Calculated properties

formula & symmetry & functional & calculated electronic band gap [eV] \\
\hline
RhZr7O16 & P1 & HSE06 & 2.1 \\